Calculated properties

| compound | space group | method | remark | E$_{form}$ [eV per atom] |
|---|---|---|---|---|
| CsRbH$_{2}$Br$_{2}$Cl$_{2}$ | C2 | DFT (r2SCAN) | - | -1.36 |
| Au6In2Bi3Sb | Pm | optB88-vdW | doubtful: it includes the strain energy of another functional's geometry | -0.01 |
| NbMnAs (niobium manganese arsenide) | P$\bar{6}$2m | DFT (r2SCAN) | not the ground state; doubtful | -0.47 |
| Be$_{3}$HgTeS$_{3}$ | R3m | DFT (r2SCAN) | - | -0.68 |